Computed values

| compound | symmetry | method | remark | magnetic moment per atom [μ_B/atom] |
|---|---|---|---|---|
| gallium phosphate | C222₁ | r²SCAN | - | 0.00 |
| MoVFeO₇ | P1̄ | r²SCAN+U | - | 0.00 |
| Mn3Fe | P1 | r²SCAN | the magnetic order is undecided | 0.18 |
| SnHgCu₂Se₃S | Cm | r²SCAN | - | 0.00 |
| Ni₁₅CrSb₄ | P2₁/m | r²SCAN | - | 0.00 |
| Ga₃Ti₅O | P6₃/mcm | r²SCAN | the magnetic order is undecided | 0.00 |
| ScNaRb₂Br₆ | Fm3̄m | r²SCAN+rVV10 | - | 0.00 |
| antimony arsenide | R3m | r²SCAN+D4 | - | 0.00 |
| Cu₂SiTe₂S | Imm2 | r²SCAN+rVV10 | - | 0.00 |
| FeZn₃Hg₈Se₁₂ | P1 | r²SCAN+rVV10 | - | 0.00 |
| Cu₂₃YLu₂₄O₇₂ | P1̄ | r²SCAN+U | - | 0.00 |
| CdCa₂P₂ | Cmc2₁ | HSE06+D3 | - | 0.00 |
| silicon monotelluride | Cmc2₁ | vdW-DF3-opt2 | - | 0.00 |
| AlSrGe | P6̄m2 | r²SCAN+rVV10 | - | 0.00 |
| K3NaFe2O8 | P-3m1 | r²SCAN+U | - | 0.00 |
| Al₇C₃N₃ | P6₃mc | GGA-PBEsol | - | 0.00 |